Simulation summary

crystal	case	theory	electron affinity χ [eV]
tungsten(IV) sulfide	two-dimensional structure	HSE06 hybrid DFT	3.65
BiSbSe2Te	two-dimensional structure, bilayer, one layer rotated by 180°, Se directly above Te	PBE+D3(BJ)	4.65